First-principles data

Task: estimate the PET-OMat-S (machine-learned potential) result for CaYRu2Si2 (P4mm, tetragonal) (remark: without LO-TO splitting).
Answer: highest phonon wavenumber at q = 0 (without LO–TO splitting) 352 cm⁻¹

Q: What does LDA give for NaAuH2 (R-3m, rhombohedral) (remark: doubtful: it relaxed to a cell whose proportions differ from the given one's by over 8%)?
A: The average volume per atom is 12.5 A^3/atom.

Q: What does TM give for CuY3N (Pm-3m, cubic)?
A: The near-Fermi-level density of states (DOS, window half-width ≈ 0.2 eV) is 1.342 states/eV per atom.

Task: estimate the r²SCAN+D3(BJ) result for cadmium metaborate (Cccm, orthorhombic).
Answer: ΔE_f -2.15 eV atom⁻¹

Q: What does r²SCAN give for TiRu2NiAl2 (Cmmm, orthorhombic)?
A: The calculated band gap is 0.00 eV.

Q: What does SCAN+rVV10 give for WMo2S5Te (Cm, monoclinic)?
A: The conduction-band effective mass is 0.62 m_e.

Task: estimate the GGA-PBEsol result for GaAlAsN (P3m1, trigonal).
Answer: near-Fermi-level density of states (DOS, window half-width ≈ 0.2 eV) 0.151 states/eV per atom, avg. Fermi velocity v_F 3.962 10⁵ m/s, Hill-averaged shear modulus G_H 35.55 GPa, aggregate Young's modulus Y (VRH) 94.94 GPa, C11 127.4 GPa and C12 82.62 GPa

Q: What does r²SCAN give for Ga3AlAs2Bi2 (P3m1, trigonal)?
A: The min. optical phonon freq. at Γ (imag. as negative) is 26.96 cm⁻¹.

Task: estimate the optB88-vdW result for Nb6CN5 (P-6m2).
Answer: ΔE_f -1.20 eV atom⁻¹

Task: estimate the HSE result for rhombohedral BiFeO3 (R3c) (+2% biaxial strain in the (10-10) plane, other dimensions held).
Answer: min. optical phonon freq. at Γ (imag. as negative) 59.40 cm⁻¹

Q: What does vdW-DF-cx give for Bi3ScSe3Te3 (R3m) (remark: doubtful: it includes the strain energy of another functional's geometry)?
A: The ΔE_f is -0.58 eV atom⁻¹.

Q: What does HSE give for ScPtPdIn (F-43m, cubic)?
A: The B_0 is 142 GPa.

Q: What does PET-OMat-S (machine-learned potential) give for BaRh2GaAs (I4mm, tetragonal)?
A: The average volume per atom is 21.9 A^3/atom.

Task: estimate the HSEsol result for Ca3PBr3 (Pm-3m, cubic).
Answer: calculated direct band gap 2.481 eV

Q: What does HSE give for MgZn3Se2Te2 (P3m1, trigonal) (at 6 GPa)?
A: The volume change is -9.422 %.

Q: What does revTPSS give for lead monotelluride (P63/mmc, hexagonal) (+2.4% biaxial strain in the (11-20) plane)?
A: The strain energy per atom is 7.519 meV per atom and the average in-plane stress (σ_xx + σ_yy)/2 (tensile > 0) is 1.477 GPa.

Q: What does GGA-PBEsol give for MgZn5Se6 (P3m1, trigonal)?
A: The m_h* (harmonic average over directions) is 0.290 m_e, the Hill-averaged shear modulus G_H is 24.98 GPa, the aggregate Young's modulus Y (VRH) is 65.99 GPa, the C11 is 98.12 GPa and the C12 is 47.31 GPa.

Task: estimate the r²SCAN result for Ti4WCo5 (P4/mmm, tetragonal) (remark: doubtful).
Answer: spin polarisation in the vicinity of the Fermi level 41.13 %

Task: estimate the LDA result for AlGaS2 (Cm).
Answer: average volume per atom 20.9 A^3/atom

Task: estimate the HSEsol result for Au5In (P-62m, hexagonal).
Answer: near-Fermi-level density of states (DOS, window half-width ≈ 0.2 eV) 0.257 states/eV per atom

Q: What does GGA-PBEsol give for LuAlTa2O8 (P2/m, monoclinic)?
A: The static dielectric constant κ is 66.1.

Task: estimate the r²SCAN result for TiSSe (P-3m1, trigonal) (remark: doubtful: it includes the strain energy of another functional's geometry).
Answer: ΔE_f -1.41 eV atom⁻¹

Task: estimate the rev-vdW-DF2 result for Ti2CN (Pmma).
Answer: ΔE_f -1.28 eV atom⁻¹

Q: What does r²SCAN give for Mo2PtRh (Cmmm, orthorhombic)?
A: The ΔE_f is -0.24 eV atom⁻¹.